{"formula": "Ni₅CuIn₂", "sg": "R3̄m", "xc": "GGA-PBEsol", "density of states N(E) averaged over approximately E_F ± 0.4 eV [states/eV per atom]": 0.822}